First-principles data

PBEsol on rescaled r2SCAN geometries predicts that one C atom captured by the Mo monovacancy in AlMo3 (Pm-3n, #223) (remark: not checked against measurements) has a log10 of the vacancies per host atom needed to trap half of the C (100 °C) of -25.8, a log10 of the vacancies per host atom needed to trap half of the C (400 °C) of -14.6 and a log10 of the vacancies per host atom needed to trap half of the C (800 °C) of -9.5.
HSE06 ΔSCF on r2SCAN+rVV10 geometries gives a C atom (bonded to 3 H and C; one of 2 alike) of intact adsorbed acetylacetone (enol) on bare (1-102) surface of α-Al2O3 (θ = 0.82 nm⁻²) (remark: at best metastable, as a reacted form is lower) a core-level C 1s binding energy (from the vacuum level of the adsorbate-free surface, calibrated to one measured line) of 291.41 eV.
binary-encounter-Bethe (BEB) theory on G0W0 levels//ωB97X-D3(BJ) gives gaseous MgCp(iPr) (name: (cyclopentadienyl)(isopropyl)magnesium) (remark: this method missed its lab check) a peak total electron-impact ionization cross section of 24.4 Å².
r2SCAN with HSE06 band edges gives a Ru dopant on a Sc site (Ru_Sc) in bixbyite Sc2O3 (Wyckoff 8a site with 6 O neighbours, mean distance 2.12 Å, under the most favourable growth conditions, Δμ_Ru = 0 eV and Δμ_Sc = -6.96 eV relative to the elemental phases) (remark: the defect may not keep this charge in a larger cell; an unsure finite-size correction; not checked against measurements) a formation energy with Fermi level at valence band top (charge +5) of -4.05 eV and a formation energy with Fermi level at valence band top (charge -5) of 26.43 eV.
r2SCAN predicts that W substituting for Al at the coincidence interface of RuAl(110) with N-terminated TiN(111) (one solute atom per 1.64 nm², matched at 13:21 surface cells, rotated by 11.3°, TiN strained by 1.7% and -1.2%) (remark: not checked against measurements; an idealized interface, with no sites tried inside the TiN; the host has moments that may be an artifact) has a free-surface segregation energy from a substitutional site in bulk RuAl (negative if bound) (solute on the RuAl fracture surface) of -0.05 eV.
HSE06 predicts that a Mg–Mg defect pair (Mg_Al–Mg_Al) in AlN (charge -1, spin 1/2, about Cs symmetry, nucleus: N with 3 Al at 1.84 to 1.87 Å and 1 Mg at 2.01 Å, 3.23 Å from the atom with the most spin, mean of 2 alike) has a principal ¹⁴N hyperfine value (smallest in size) of 0.04 MHz, a principal ¹⁴N hyperfine value (middle in size) of 0.05 MHz, a principal ¹⁴N hyperfine value (largest in size) of 6.46 MHz and a core-polarization part of the isotropic ¹⁴N hyperfine coupling of -2.02 MHz.
r2SCAN predicts that an O atom (bonded to 3 Ga; 2.91 Å from the defect) at an O vacancy holding two H (charge +2; as one H on metal and a hydroxyl; the missing O was bonded to 3 Ga; nearest metals Ga at 1.9 Å, Ga at 1.9 Å, Ga at 3.1 Å, Ga at 3.8 Å and Ga at 3.9 Å) in a-InGaO (In:Ga = 1:5) (remark: such values missed their lab check; a learned potential made the glass) has a quadrupole coupling C_Q of ¹⁷O of 7.23 MHz and a field-gradient asymmetry η of 0.62.
PBEsol on r2SCAN geometries gives Ga migration by the vacancy mechanism in WC (P-6m2) (on C's site, paired with a vacancy of C) (remark: not checked against measurements) a solute-vacancy binding energy (positive if they attract) of 0.40 eV.
B3LYP-D4/C-PCM predicts that the reaction in which the OH⁻ anion, accompanied by the N(CH3)4⁺ cation, splits the Si–O bond of Si(CH3)2(OH)–OSiH3 (a cluster model of a low-permittivity organosilicate) in water (microsolvated by 3 additional H2O, c(preassociated etchant) = 1 mol/L, associative path) (remark: this method missed its lab check) has a Gibbs energy rise at 25 °C (between the two points that set ωB97M-V's barrier) of 75.0 kJ/mol.
DD-PBE0 on r2SCAN geometries predicts that an extra Mo atom in low-density amorphous SiO2 (average of the lowest-energy sites of the cells) (remark: not checked against measurements; the glass is a bond-switching model) has a transition level above valence band (+2/+1) of 5.33 eV and a transition level above valence band (+1/0) of 7.13 eV.
r2SCAN+rVV10 predicts that the band of the umbrella of CH3 bonded to C (2 modes per cell) at the reacting site after the step ZnEt2 → ZnEt* + Et* on clean Ir(111) (supercell cross-section 1.0 nm²) (remark: not checked against measurements; noisy force constants; the product may have lower forms) has an infrared intensity (per cell, field normal to the surface) of 2.7 km/mol.
LAK on r2SCAN geometries gives an O atom (bonded to 2 In and 1 Zn; to 2 In and 2 Zn without the defect; 2.70 Å from the defect) at an O vacancy holding two H (charge 0; as two H on metals; the missing O was bonded to 2 In and 1 Zn; nearest metals Zn at 1.8 Å, In at 1.9 Å, In at 2.4 Å, In at 3.1 Å and Zn at 3.6 Å) in a-InZnO (In:Zn = 1:2) (remark: such values missed their lab check; a learned potential made the glass) a quadrupole coupling C_Q of ¹⁷O of 4.35 MHz.
TASK on r2SCAN+rVV10 geometries gives 2H-phase MoTe2 (P63/mmc) with 2.08% Sb-for-Te substitution (dopant concentration 5.4×10²⁰ cm⁻³) (layered bulk crystal, periodic neutral dopants, pristine r2SCAN+rVV10 cell, no SOC) (remark: not checked against measurements; the mass is rough, as the band is strongly mixed) a band velocity relative to the undoped band's (corrected for the array's band folding, at the Fermi surface) of 1.03.
HSE06 on r2SCAN+rVV10 geometries gives Pca2₁ Hf0.5Zr0.5O2 (+1% biaxial strain relative to the polar phase's (011) plane, lowest-energy orientation for this phase, one Hf16Zr16O64 SQS cell) (remark: not checked against measurements) a highest filled level relative to the polar Pca21 film's (aligned at the anions) of 0.00 eV and a lowest empty level relative to the polar Pca21 film's (aligned at the anions) of 0.00 eV.
r2SCAN on HSE06 geometries gives a Li–vacancy defect pair (Li_Ga–V_N) in GaN (charge 0, spin 1/2, about Cs symmetry, nucleus: Ga with 3 N at 1.89 to 1.90 Å, 3.47 Å from the atom with the most spin) (remark: this charge is never the stable one; the isotropic part lacks core polarization; in a test radical the isotropic part was over 25% off the all-electron value) an isotropic ⁶⁹Ga hyperfine coupling a of 66.1 MHz and an axial ⁶⁹Ga hyperfine coupling b (A∥ = a + 2b) of 28.0 MHz.
PBEsol ΔSCF on r2SCAN+rVV10 geometries predicts that an N atom (bonded to 2 C and Si, and to Cu of the surface) of intact adsorbed SiMe2(NMe2)2 on bare Cu2O(111) (coverage 0.81 per nm²) (remark: not checked against measurements; another termination may be more stable; the surface is metastable, as it has a lower form) has a core-level N 1s binding-energy shift (relative to N bonded to 2 C and Si in gaseous SiMe2(NMe2)2) of 1.24 eV.